DFT results

r2SCAN on HSE06 geometries predicts that antisite gallium on the nitrogen sublattice in alpha-gallium mononitride (charge +2, spin 1, about C3v symmetry, nucleus: Ga with 4 N at 1.92 to 1.95 Å, 5.01 Å from the atom with the most spin, mean of 6 alike) has a ⁶⁹Ga quadrupolar coupling constant C_Q of -9.24 MHz and a Voronoi spin population of the atom of 0.008 electrons.